Calculations on an Al atom (in CH3AlCl; bonded to C and Cl, and to 2 O of the surface) of the adsorbed product of the step O-H* + AlMe2Cl → O-AlMeCl* + CH4 on α-cristobalite SiO2(101) with 4.9 Q³ silanols/nm² (at a coverage of 0.61/nm²) with HSE06 ΔSCF on r2SCAN+rVV10 geometries (remark: not checked against measurements; the product may have lower forms) yield an Al 2p3/2 binding energy shift relative to Al bonded to 2 C and Cl in gas-phase AlMe2Cl of -0.43 eV. Calculations on SiCl4 adsorbed on Ni-terminated δ-Ni2Si(100) (axes b < a < c) with rev-vdW-DF2 yield a vibrational zero-point energy change accompanying adsorption of 0.02 eV, a net Bader charge of the adsorbate of -0.03 e, a ΔΦ (after minus before adsorption) at one adsorbate per 1.05 nm² of -0.71 eV and a highest harmonic vibrational frequency of the adsorbate of 603 cm-1. Calculations on MoO2Cl2 adsorbed on a full inhibitor layer of acetylacetone (enol) (bound by Hacac → C5H7O2* + ½ H2; 3.4 per nm²) on bare TiN(100) (1.78 nm² cell) with rev-vdW-DF2//r2SCAN+rVV10 (remark: not checked against measurements; the adsorbed precursor is ionized, so this holds only at about one per cell) yield a non-dissociative adsorption energy (negative if bound) of -0.88 eV. Calculations on ZrNiGa [P-62m] with TASK (remark: not checked against measurements; the lattice has imaginary phonons at 295 K in one or more functionals) yield a S_F, summed over both spins of 12.1 Å⁻², a ⟨v_F⟩ of 4.71 ×10⁵ m/s and a N(E_F) of 0.253 states/(eV atom). Calculations on the surface reaction CH3NH(a) → CH3N(a) + H(a) on the Si termination of hexagonal MoSi2(10-11) with rev-vdW-DF2 (remark: this method missed its lab check) yield a barrier height from the adsorbed reactant to the transition state of 1.21 eV. Calculations on the reaction CH3CHC(O)CHCCHCHCH* → CH3CHC(O)CHCCHCHC* + H* on Ru(0001) with rev-vdW-DF2 yield a C–H distance in the transition state, breaking bond of 1.59 angstrom, a magnitude of the TS imaginary frequency with the slab atoms held fixed of 811 cm-1, a total net Bader charge of the adsorbed species in the TS geometry of -1.39 e and a ΔE_ZPE‡ for the forward reaction of -0.11 eV. Calculations on a free-standing (001) slab of nonpolar orthorhombic (Pbcn) ZrO2 with 6 cation layers (Miller indices referred to a 5.0 × 5.6 × 5.2 Å cell, 2 H2O adsorbed per 28 Å² surface cell on each side) with HSE06 on r2SCAN+rVV10 geometries (remark: not checked against measurements; the Pbcn crystal isn't quite a minimum; it may have no barrier to the lower form; sensitive to the arrangement of H; only metastable) yield an unsigned vacuum potential jump ΔV_vac between opposite faces of 0.00 eV. Calculations on an O atom (bonded to 4 Zn; 3.61 Å from the defect) at interstitial H (charge +1; as a hydroxyl; nearest metals Zn at 2.5 Å, Zn at 2.5 Å, Zn at 2.5 Å, Zn at 2.6 Å and Zn at 2.7 Å) in amorphous In-Zn oxide (In:Zn = 1:3) with LAK on r2SCAN geometries (remark: such values missed their lab check; a learned potential made the glass) yield a ¹⁷O quadrupolar coupling constant C_Q of 3.48 MHz. With r2SCAN+rVV10, we obtain for Sc-doped wurtzite AlN with Sc on 25% of cation sites (unstressed, one Al36Sc12N48 SQS, +P to −P along the lowest unconstrained path located, 48 f.u. switched) a V_TS per cation of 22.67 Å3, a c/a at the transition state of 1.539 and a calculated band gap E_g (at the transition state) of 3.2 eV. With LAK on r2SCAN geometries, we obtain for an O atom (bonded to 3 In at 2.05 to 2.08 Å) in amorphous In-Ga-Zn oxide (In:Ga:Zn = 3:1:2) (defect-free, quenched sample 2) (remark: such values missed their lab check; a learned potential made the glass) a ¹⁷O quadrupolar coupling constant C_Q of 4.03 MHz. Calculations on an isolated Br⁰–Tc⁰ atom pair (lowest electronic state found, unrestricted calculation) with scalar-relativistic r2SCAN yield a spin-squared expectation value ⟨S²⟩ at 0.7 Å of 2.01, a spin-squared expectation value ⟨S²⟩ at 0.8 Å of 2.01, a spin-squared expectation value ⟨S²⟩ at 0.9 Å of 2.00, a spin-squared expectation value ⟨S²⟩ at 1 Å of 2.07, a spin-squared expectation value ⟨S²⟩ at 1.1 Å of 2.01 and a spin-squared expectation value ⟨S²⟩ at 1.2 Å of 0.00. With ωB97X-D3(BJ), we obtain for gaseous GeOI2⁺ (doublet, cation of: diiodooxogermanium) an ω_1 (harmonic, 6 modes in ascending order) of 73 cm-1, an ω_2 (harmonic, 6 modes in ascending order) of 131 cm-1, an ω_3 (harmonic, 6 modes in ascending order) of 132 cm-1, an ω_4 (harmonic, 6 modes in ascending order) of 237 cm-1, an ω_5 (harmonic, 6 modes in ascending order) of 372 cm-1 and an ω_6 (harmonic, 6 modes in ascending order) of 766 cm-1. Calculations on an inhibitor layer of benzoic acid (bound by PhCOOH → C7H5O2* + ½ H2) on bare Cu(111) surface (1.48 nm² supercell) with RPBE//r2SCAN+rVV10 (remark: r2SCAN+rVV10 missed its lab check on layers' densities and losses) yield a ΔE_rxn per added molecule, 0 → 0.7 nm⁻² of 0.12 eV, a ΔE_rxn per added molecule, 0.7 → 1.3 nm⁻² of 0.44 eV, a ΔE_rxn per added molecule, 1.3 → 2 nm⁻² of 0.33 eV, a ΔE_rxn per added molecule, 2 → 2.7 nm⁻² of 0.27 eV, a ΔE_rxn per added molecule, 2.7 → 3.4 nm⁻² of 0.58 eV and a ΔE_rxn per added molecule, 3.4 → 4 nm⁻² of 0.55 eV. Calculations on interstitial chlorine in low-density amorphous InGaZnO4 (4.75 g/cm³) (position occupied in the -1 charge state by chloride, with bond distances of 2.47 Å (In–Cl) and 2.80 Å (Zn–Cl), ε_F at the CBM, Cl chemical potential taken from ½Cl2) with HSE06 (relaxed in HSE06) (remark: a learned potential made the glass; not checked against measurements; one site in one model) yield a formation energy in charge state -1 of -2.00 eV. Calculations on the aqueous reaction of the HF2⁻ ion with Al(OH)2(H2O)–OSi(OH)3 (a molecular model of aluminum silicate) to cleave the Al–O linkage (explicit solvation by 3 further H2O, 1 mol dm⁻³ etchant, mechanism in which the metal first coordinates the new ligand) with r2SCAN-D4/SMD//B3LYP-D4 (remark: this method missed its lab check; the change with temperature is unreliable; the metal has fewer neighbors than in many solids, so may react far more easily than its film; the metal may hold too few waters; ωB97M-V's barriers on metals are below measured ones; forms with a further bridge, which can be much lower, were left out) yield a log₁₀(k_TST/s⁻¹) per bond (80 °C, [etchant] = 1 M) of 5.8. Calculations on the gas-phase reaction Si(NHiPr)(NMe2)3 → Si(NH2)(NMe2)3 + propene with transition-state theory on ωB97M(2)//PBE0-D3(BJ) (remark: not checked against measurements) yield a log10(k∞/s⁻¹) at 200 °C of -19.4, a log10(k∞/s⁻¹) at 300 °C of -13.7 and a log10(k∞/s⁻¹) at 400 °C of -9.6. With rev-vdW-DF2//r2SCAN+rVV10, we obtain for the etch step (*Ge)2(*GeH)Ge(SH) + HF(g) + HF(g) → (*Ge)2(*GeH)GeF + HF(g) + H2S(g) (HF replacing SH, with a second HF as the proton's relay) on Ge(100)-(2×1) with one SH and one H on each dimer, all SH on the same side of the dimer row (at a site where one Ge atom starts bonded to S at 2.26, Ge at 2.45, Ge at 2.46, Ge at 2.50 Å, 1.28 nm² cell) (remark: not checked against measurements) a ΔE_co-ads of the two molecules prior to reaction (negative means binding) of -0.83 eV, an E_rxn, isolated reactants to isolated products of 0.15 eV, a reaction energy before product desorption, relative to the separated reactants of -0.53 eV and an energy required to desorb both product molecules into the gas phase of 0.68 eV. With PW6B95-D3(BJ)//ωB97X-D3(BJ), we obtain for the product complex for the gas-phase ligand-exchange reaction VCl4 + Al(CH3)3 → V(CH3)Cl3 + Al(CH3)2Cl (in the doublet electronic state) (remark: not checked against measurements) a H_rel (298 K, separated reactants as zero) of -116.4 kJ/mol. With HSE, we obtain for a near-interface carbon interstitial in SiO2/4H-SiC(1-100) (0.2 Å into the 4H-SiC from interface 1, bonded to 1 C + 1 O at charge +2, bonded to 1 C + 1 O + 1 Si at charge -4) (remark: one site in one model; its depth differs with its charge) a spin-only total magnetic moment of the supercell, charge state -3 of 1 Bohr magnetons, a shortest bond distance from the C atom, to a neighbouring O, charge state -3 of 1.181 angstrom, an IAO atomic charge of C for the defect in charge state -3 of 0.26 e and a peak single-atom spin from Hirshfeld population analysis, on C, in the -3 charge state of 0.47 Bohr magnetons. With r²SCAN, we obtain for Ti(i) in monoclinic hafnium oxide [P21/c] (lowest formation energy configuration for each q) (remark: the supercell may bias an open shell's anisotropy; not checked against measurements) a strain derivative of the defect formation energy, dE_f/dε, for biaxial tension in the (001) plane, q = +3, E_F at the VBM of -122 meV/% and a first derivative of the defect formation energy with respect to tensile strain, [100] uniaxial stress, q = +3, Fermi level pinned at the top of the valence band of 55 meV/%. With dielectric-dependent range-separated hybrid r2SCAN, we obtain for S_Mo in free-standing monolayer Janus 2H-MoSSe (remark: an unsure charge correction; such values missed their lab check) an ε(−1/−2) − E_v of 2.78 eV, an E_c − ε(−1/−2) of -0.19 eV and a vacuum-aligned ε(-1/-2) of -3.56 eV. Calculations on the reaction Ru(tmm)(CO)3 → Ru(tmm)(CO)2* + CO (Ru(tmm)(CO)3 = tricarbonyl(trimethylenemethane)ruthenium) at a full inhibitor layer of 3-hexyne (bound by hexyne + H* → C6H11*; 2.7 per nm²), less one molecule per cell, on amorphous MoO3 slab with a surface OH density of 4.1 per nm², modeling the native oxide on molybdenum (in-plane cell area 1.46 nm², pressure of the gas 10 Pa) with transition-state theory on optB88-vdW//r2SCAN+rVV10 (remark: not checked against measurements; an unconfirmed saddle; one patch of a glass that a learned potential made; with estimated vibrations) yield an Arrhenius activation energy for reaction from the adsorbed state (250 °C) of 1.91 eV, a log10 of the first-order rate constant for reaction of the adsorbed species, in s⁻¹, at 250 °C of -5.0, a log10(k_−1/s⁻¹) for the reverse step at 250 °C of 11.0 and a log10 γ (γ = reaction probability per collision) at 250 °C of -13.4. With DFT-LDA, we obtain for In-doped wurtzite AlN with In on 33.3% of cation sites ((0001) monodomain film, in-plane biaxial strain -1%, a single quasi-random Al32In16N48 configuration) (remark: not checked against measurements) an elastic stiffness C11 of 336 GPa, an elastic stiffness C12 of 144 GPa, an elastic stiffness C13 of 111 GPa, an elastic stiffness C33 of 355 GPa and an elastic stiffness C44 of 82 GPa. Calculations on the reaction Al(C2H5)F* → Al(C2H5)* + F* on Al-terminated Al3Ti(110) with harmonic transition-state theory on r2SCAN+rVV10//rev-vdW-DF2 (remark: the same calculation in rev-vdW-DF2 missed its lab check on barriers) yield a 200 °C forward rate constant, log10(k/s⁻¹) of 6.6, a 300 °C forward rate constant, log10(k/s⁻¹) of 7.8, a 400 °C forward rate constant, log10(k/s⁻¹) of 8.6 and a log₁₀(k_−1/s⁻¹), reverse step, per site with θ = 1 for each reacting adsorbate, T = 300 °C of 11.3. Calculations on the gas-phase reaction Ni(Me-amd)2 → Ni(Me-amd) + Me-amd (Me-amd: N,N'-dimethylacetamidinato) with ωB97M-V//PBE0-D3(BJ) (remark: not checked against measurements; unsure, as CCSD(T) disagrees) yield a BDE_298 of 346.1 kJ/mol, a ΔG_rxn at 298 K and 1 bar of 284 kJ/mol, a ΔG_rxn at 500 K and 1 bar of 238 kJ/mol and a ΔG_rxn at 700 K and 1 bar of 193 kJ/mol. Calculations on Te_Si at the ESF on the (111) plane in silicon carbide [F-43m] (charge state 0) with HSE06 on r2SCAN geometries (remark: not checked against measurements; the cell has little or no gap; the charge may not stay on the guest; a lower structure may be missing) yield a segregation energy at the site closest to the fault plane (negative = bound) of 0.477 eV and a segregation energy at the lowest-energy site near the fault (negative = bound) of 0.372 eV. With one-shot HSE06 on r2SCAN+rVV10 orbitals and geometries, we obtain for an isolated slab with 6 metal-atom layers built from bulk ferroelectric Pca21 Hf0.5Zr0.5O2 in the (001) orientation (polar axis along c, alternating Hf/Zr layers, uptake of 1 HCl per 26 Å² on each face, face polarity labels taken from the as-cut slab) (remark: not checked against measurements; the film left that phase as it relaxed, and what it became depends on the search) a surface excess energy per unit area relative to the parent crystal and gaseous HCl at 0 K, averaged over both sides of 0.596 J m⁻² and an energy with respect to the bulk monoclinic (P21/c) phase and isolated HCl at 0 K of 230.8 meV per cation. Calculations on a Mo atom (bonded to 2 O and 2 Cl) of gaseous dichlorodioxomolybdenum (MoO2Cl2) (isolated gas-phase molecule) with r2SCAN+rVV10 yield a bonded Mo–O distance of 1.68 angstrom and a bonded Mo–Cl distance of 2.25 angstrom. With r2SCAN+rVV10, we obtain for the reaction W(CO)6 → W(CO)5* + CO on amorphous Al2O3 with 7.2 OH per nm² (1.11 nm² cell) (remark: this method missed its lab check on barriers; includes a surface proton's move; one patch of a glass that a learned potential made; other bonds change too; the slab has a lower form) an activation energy E_a referenced to the adsorbed state of 1.35 eV. With r²SCAN, we obtain for polar orthorhombic (Pca21) Hf0.5Zr0.5O2 with Mg on 3.12% of the cation sites and compensating vacancies on 1.56% of the O sites ((001) film, -3% biaxial strain, one Zr16Hf15MgO63 SQS) (remark: not checked against measurements) a cell parameter a of 5.100 angstrom, a cell parameter b of 4.898 angstrom and a cell length c of 5.191 angstrom. With PBEsol + SOC + Landauer transport, we obtain for the bcc Ta/fcc Cu heterointerface with Ta(110) ∥ Cu(111) as the contact planes (lowest in energy among 3 small supercells, in bottom-up order, commensurate at 10:14 surface cells, at most 1.6% strain, 9° relative rotation of close-packed rows, roughly 25% of atoms randomly interchanged between the two interfacial monolayers) (remark: the same calculation in r2SCAN missed its lab check on sharp joins of pure metals; the mixing is imposed, and needn't be stable) a specific resistance (resistance × area) of 1.03 fΩ m², a R̄ (incident from bottom Ta) of 67.7 %, an average electron reflection coefficient, incident from the top Cu of 49.2 % and a Landauer conductance per unit area of 0.5666 ×10¹⁵ S/m². With TASK, we obtain for an O vacancy with added NH near the a-Al2O3/a-InGaZnO4 interface (in the amorphous InGaZnO4, 0.7 Å away from interface 2) (remark: one site in one model; the glass itself may hold the carrier; the passivant doesn't stay bonded at the defect; includes a wider rearrangement of the stack; the same calculation in HSE06 missed its lab check) a (+2/0) charge transition level above the a-InGaZnO4 VBM of 0.28 eV.